## non-crystalline HfO2 layer over a non-crystalline In3GaZn2O8 underlayer, O atom (bonded to 2 In at 2.15 to 2.17 Å and 2 Hf at 2.22 to 2.33 Å; 4.5 Å from the defect's centre; 0.8 Å into the amorphous In3GaZn2O8 from the interface) at an O vacancy (charge +2; 0.1 Å into the amorphous HfO2 from the interface) in a stack
r²SCAN ΔSCF on HSE06 geometries results
remark: atoms' shifts narrowly missed their lab check; one small model of the interface; includes a wider rearrangement of the stack; atoms move off their sites
ΔE_B(O 1s) relative to the same atom in the defect-free system: 0.22 eV

## aminated monoclinic HfO2(001) with 3.8 × 10¹⁴ cm⁻² bridging NH2 and 3.8 × 10¹⁴ cm⁻² bridging OH, O atom (bonded to N and Hf of the surface) of adsorbed atomic O, coverage = 0.95/nm2
PBEsol ΔSCF on r²SCAN+rVV10 geometries results
remark: not checked against measurements; the surface is metastable, as it has a lower form; at best metastable, as a reacted form is lower; a bond of the surface opens
O 1s BE shift from O with 2 bonded H neighbors in H2O vapor: -4.07 eV

## ZrO2(001) (monoclinic, hydroxylated, bridging OH at 7.5 nm⁻²), O atom (in C7H12HfNO; bonded to H and Hf, and to Zr of the surface) of the adsorbed product of the step O-Hf(C5H5)(NMe2)2* + H2O → O-Hf(C5H5)(NMe2)(OH)* + HNMe2 (earlier: HfCp(NMe2)3 binds at O-H and loses NMe2 as HNMe2), coverage = 0.93/nm2
HSE06 ΔSCF on r²SCAN+rVV10 geometries results
remark: not checked against measurements; the product may have lower forms
O 1s BE shift from O with 2 bonded H neighbors in H2O vapor: -3.09 eV

## HfO2/SiO2/Si(110), O atom (bonded to 4 Hf at 2.03 to 2.77 Å; 2.6 Å from the defect's centre; 1.1 Å into the amorphous HfO2 from the SiO2/HfO2 interface nearest the channel's upper face) at an O vacancy (charge 0; 1.5 Å into the amorphous HfO2 from the SiO2/HfO2 interface nearest the channel's upper face) in a stack
HSE06 ΔSCF results
remark: atoms' shifts narrowly missed their lab check; one small model of the interface
ΔE_B(O 1s) relative to the same atom in the defect-free system: 0.09 eV

## a-InGaZnO (In:Ga:Zn = 2:1:3), O atom (neighbours Ga at 1.93 Å (which has 4 O), In at 2.08 Å (5 O), In at 2.23 Å (6 O); 1.95 Å from the defect) at an O vacancy (charge +2; the missing O was bonded to 3 In and 1 Zn; nearest metals In at 2.1 Å, In at 2.4 Å, In at 2.7 Å, Zn at 2.8 Å and Zn at 3.4 Å)
HSE06 ΔSCF on r²SCAN geometries results
remark: not checked against measurements; a learned potential made the glass; includes a lasting rearrangement of the glass; without the cell's charged background, about 0.2 eV higher per unit of positive charge
ΔE_B(O 1s) with respect to the pristine-film O average: 0.36 eV

## amorphous In-Zn oxide (In:Zn = 1:3), O atom (neighbours Zn at 1.89 Å (which has 3 O), Zn at 1.91 Å (4 O), Zn at 1.92 Å (4 O); 2.89 Å from the defect) at an O vacancy holding one H (charge -1; as H on metal; the missing O was bonded to 1 In and 3 Zn; nearest metals Zn at 1.5 Å, Zn at 1.9 Å, In at 2.2 Å, Zn at 2.7 Å and Zn at 2.9 Å)
HSE06 ΔSCF on r²SCAN geometries results
remark: not checked against measurements; a learned potential made the glass; it may ionize in a larger cell; metals trap two of the electrons, and in HSE06 such forms are almost never as stable as charge +1; without the cell's charged background, about 0.2 eV higher per unit of positive charge
ΔE_B(O 1s) with respect to the pristine-film O average: -0.16 eV

## amorphous In-Zn oxide (In:Zn = 2:1), O atom (neighbours In at 2.09 Å (which has 5 O), In at 2.17 Å (5 O), In at 2.19 Å (6 O), In at 2.35 Å (6 O)), defect-free, quenched sample 7
LAK ΔSCF on r²SCAN geometries results
remark: not checked against measurements; a learned potential made the glass
ΔE_B(O 1s) with respect to the pristine-film O average: 0.44 eV

## non-crystalline Al2O3 layer over a non-crystalline InGaZn4O7 underlayer, O atom (bonded to 1 Zn at 2.04 Å and 2 In at 2.11 to 2.16 Å; 2.8 Å from the defect's centre; 2.6 Å into the amorphous InGaZn4O7 from the interface) at interstitial O (charge -2; 2.2 Å into the amorphous InGaZn4O7 from the interface) in a stack
r²SCAN ΔSCF on HSE06 geometries results
remark: atoms' shifts narrowly missed their lab check; one small model of the interface; includes a wider rearrangement of the stack
ΔE_B(O 1s) relative to the same atom in the defect-free system: -0.53 eV